Simulation summary

Cu2Mg0.75Mn0.25SiSe4 (Pmn2_1, no. 31), random solid solution by r²SCAN → mean nearest-neighbor Mg–Se bond distance 2.59 Å, mean nearest-neighbor Mn–Se bond distance 2.55 Å
Zr0.25V0.75N (Fm-3m, no. 225), random solid solution by r²SCAN → mean nearest-neighbor V–N bond distance 2.14 Å, mean nearest-neighbor Zr–N bond distance 2.19 Å
Co2Fe0.25Zr0.75Al (Fm-3m, no. 225), random solid solution by r²SCAN → mean nearest-neighbor Co–Fe bond distance 2.49 Å, mean nearest-neighbor Co–Zr bond distance 2.61 Å
Sr2V0.5Mn0.5O4 (I4/mmm), random alloy by r2SCAN+U → mean nearest-neighbor V–O bond distance 1.92 Å, mean nearest-neighbor Mn–O bond distance 1.94 Å
Bi4Te2.25Se0.75 (R-3m), random alloy by r2SCAN+rVV10 → mean nearest-neighbor Bi–Te bond distance 3.16 Å, mean nearest-neighbor Bi–Se bond distance 3.02 Å
Pd1.5Co0.5MnAl (Fm-3m, no. 225), random solid solution by r²SCAN → mean nearest-neighbor Co–Mn bond distance 2.57 Å, mean nearest-neighbor Co–Al bond distance 2.59 Å, mean nearest-neighbor Pd–Mn bond distance 2.65 Å, mean nearest-neighbor Pd–Al bond distance 2.64 Å
La0.125Bi0.875VO4 (I41/amd), random alloy by r²SCAN → mean nearest-neighbor La–O bond distance 2.50 Å, mean nearest-neighbor Bi–O bond distance 2.45 Å
Mg0.75Sc0.25Pd3 (Pm-3m, no. 221), random solid solution by r²SCAN → mean nearest-neighbor Sc–Pd bond distance 2.79 Å, mean nearest-neighbor Mg–Pd bond distance 2.79 Å
CuGa0.25B0.75S2 (I-42d), random alloy by r²SCAN → mean nearest-neighbor Ga–S bond distance 2.25 Å, mean nearest-neighbor B–S bond distance 1.96 Å
Ca1.5Ba0.5CuO3 (Immm, no. 71), random solid solution by r²SCAN → mean nearest-neighbor Ba–O bond distance 2.66 Å, mean nearest-neighbor Ca–O bond distance 2.50 Å
TiS1.486Se0.514 (P-3m1), random alloy by r2SCAN+rVV10 → mean nearest-neighbor Ti–S bond distance 2.42 Å, mean nearest-neighbor Ti–Se bond distance 2.55 Å
Al0.25In0.75N (P6_3mc, no. 186), random solid solution by r²SCAN → mean nearest-neighbor In–N bond distance 2.16 Å, mean nearest-neighbor Al–N bond distance 1.93 Å
In2Se2.889O0.111 (P61), random alloy by r2SCAN+rVV10 → mean nearest-neighbor In–Se bond distance 2.67 Å, mean nearest-neighbor In–O bond distance 2.13 Å
Ti0.75V0.25O2 (Pnma, no. 62), random solid solution by r2SCAN+U → mean nearest-neighbor V–O bond distance 1.94 Å, mean nearest-neighbor Ti–O bond distance 1.97 Å
Si1.111Ge1.889N4 (P6_3/m, no. 176), random solid solution by r²SCAN → mean nearest-neighbor Ge–N bond distance 1.83 Å, mean nearest-neighbor Si–N bond distance 1.74 Å
Hf0.75Zr0.25SiO4 (I41/amd), random alloy by r²SCAN → mean nearest-neighbor Hf–O bond distance 2.19 Å, mean nearest-neighbor Zr–O bond distance 2.20 Å
Y0.25Sb1.75S3 (Pnma, no. 62), random solid solution by r2SCAN+rVV10 → mean nearest-neighbor Sb–S bond distance 2.66 Å, mean nearest-neighbor Y–S bond distance 2.80 Å
Sb1.5Bi0.5S3 (Pnma, no. 62), random solid solution by r2SCAN+rVV10 → mean nearest-neighbor Bi–S bond distance 2.75 Å, mean nearest-neighbor Sb–S bond distance 2.65 Å
ScP0.5S0.5 (Fm-3m, no. 225), random solid solution by r²SCAN → mean nearest-neighbor Sc–S bond distance 2.65 Å, mean nearest-neighbor Sc–P bond distance 2.61 Å
Lu0.25V0.75B2 (P6/mmm, no. 191), random solid solution by r²SCAN → mean nearest-neighbor V–B bond distance 2.36 Å, mean nearest-neighbor Lu–B bond distance 2.42 Å
In0.367Al0.633N (P63mc), random alloy by r²SCAN → mean nearest-neighbor In–N bond distance 2.13 Å, mean nearest-neighbor Al–N bond distance 1.92 Å
GaS0.5Se0.5 (P6_3/mmc, no. 194), random solid solution by r2SCAN+rVV10 → mean nearest-neighbor Ga–Se bond distance 2.45 Å, mean nearest-neighbor Ga–S bond distance 2.34 Å
SrNb0.5V0.5O3 (Pm-3m, no. 221), random solid solution by r2SCAN+U → mean nearest-neighbor V–O bond distance 2.01 Å, mean nearest-neighbor Nb–O bond distance 1.99 Å
Mg0.108Ca0.892O (Fm-3m, no. 225), random solid solution by r²SCAN → mean nearest-neighbor Ca–O bond distance 2.38 Å, mean nearest-neighbor Mg–O bond distance 2.28 Å
Zn0.875Ni0.125TiO3 (R-3, no. 148), random solid solution by r2SCAN+U → mean nearest-neighbor Ni–O bond distance 2.09 Å, mean nearest-neighbor Zn–O bond distance 2.12 Å
SbBiSe3 (Pnma, no. 62), random solid solution by r2SCAN+rVV10 → mean nearest-neighbor Sb–Se bond distance 2.91 Å, mean nearest-neighbor Bi–Se bond distance 2.95 Å
Ho0.246Y0.754N (Fm-3m, no. 225), random solid solution by r²SCAN → mean nearest-neighbor Y–N bond distance 2.44 Å, mean nearest-neighbor Ho–N bond distance 2.43 Å
LaRh0.233Pt0.767 (Cmcm), random alloy by r²SCAN → mean nearest-neighbor La–Rh bond distance 3.06 Å, mean nearest-neighbor La–Pt bond distance 3.10 Å, mean nearest-neighbour Rh–Rh distance 3.08 Å, mean nearest-neighbor Rh–Pt bond distance 3.04 Å, mean nearest-neighbour Pt–Pt distance 3.03 Å
Sr0.514Ge0.486Te (Fm-3m, no. 225), random solid solution by r2SCAN+rVV10 → mean nearest-neighbor Ge–Te bond distance 3.15 Å, mean nearest-neighbor Sr–Te bond distance 3.29 Å
Cd0.05Ge0.95Se (Pnma, no. 62), random solid solution by r2SCAN+rVV10 → mean nearest-neighbor Ge–Se bond distance 2.56 Å, mean nearest-neighbor Cd–Se bond distance 2.70 Å
YFe0.75V0.25O3 (Pnma, no. 62), random solid solution by r2SCAN+U → mean nearest-neighbor V–O bond distance 2.01 Å, mean nearest-neighbor Fe–O bond distance 2.02 Å
Al0.633Mn0.367As (F-43m), random alloy by r²SCAN → mean nearest-neighbor Al–As bond distance 2.46 Å, mean nearest-neighbor Mn–As bond distance 2.48 Å